Calculated properties

Formula & Space group & System & Theory & Remark & Surface energy per unit area [J m⁻²] \\
\hline
Ag1 K2 S4 V1 & Fddd, No. 70 & (010)-oriented surface, t$_{film}$ = 6.4 Å & PET-MAD-S 1.6+D3(BJ) (machine-learned potential) & - & 0.37 \\
C2 Nb2 Zr1 & Immm, No. 71 & (100)-oriented surface, t$_{film}$ = 4.8 Å & r2SCAN+SOC & - & 3.24 \\
Pt1 V7 & I4/mmm, No. 139 & (100)-oriented surface, t$_{film}$ = 6.3 Å & MEAM (force field) & - & 2.72 \\
Al1 Ir3 V2 & P4/mmm, No. 123 & (110)-oriented surface, t$_{film}$ = 7.9 Å & SevenNet-0 (machine-learned potential) & - & 1.57 \\
S1 Te1 Zn2 & R3m, No. 160 & (11$\bar{2}$0)-oriented surface, t$_{film}$ = 4.0 Å & LDA & doubtful: it includes the strain energy of another functional's geometry & 0.33 \\
Pd1 Ta2 & P4/nmm, No. 129 & (100)-oriented surface, t$_{film}$ = 8.2 Å & HSE06 & doubtful: it includes the strain energy of another functional's geometry & 2.74 \\
Ag2 La1 Zn2 & I4/mmm, No. 139 & (100)-oriented surface, t$_{film}$ = 4.3 Å & r2SCAN & - & 1.00 \\
Li2 Se4 Sn1 Sr1 & I$\bar{4}$2m, No. 121 & (100)-oriented surface, t$_{film}$ = 7.0 Å & PBEsol+D3(BJ) & doubtful: it includes the strain energy of another functional's geometry & 0.65 \\
Ca3 Cu1 N2 O1 & P4/mmm, No. 123 & (110)-oriented surface, t$_{film}$ = 7.4 Å & BEEF-vdW & doubtful: it includes the strain energy of another functional's geometry & 0.66 \\
Rh3In4 & R-3m & (0001) surface, 7.2 Å film & r2SCAN & - & 1.10 \\
ilmenite-type magnesium metagermanate & R$\bar{3}$, No. 148 & (10$\bar{1}$1)-oriented surface, t$_{film}$ = 8.2 Å & HSE06 & - & 1.70 \\
Nb6MoCr & I4/mmm & (100) surface, 9.0 Å film & r2SCAN & doubtful: the cells may be in different spin or electronic states, so their differences needn't come from the stated change & 2.39 \\
C3 Ta2 Ti2 & C2/m, No. 12 & (001)-oriented surface, t$_{film}$ = 15.5 Å & r2SCAN+SOC & - & 2.39 \\
Rh5 W1 & Amm2, No. 38 & (010)-oriented surface, t$_{film}$ = 4.1 Å & HSE06 & doubtful: it includes the strain energy of another functional's geometry & 2.66 \\
Au2 Bi2 In1 Sb1 & R3m, No. 160 & (11$\bar{2}$0)-oriented surface, t$_{film}$ = 9.4 Å & PBEsol & - & 0.55 \\
In4N3As & P3m1 & (11-20) surface, 5.5 Å film & PBEsol+D3(BJ) & doubtful: it includes the strain energy of another functional's geometry & 1.23 \\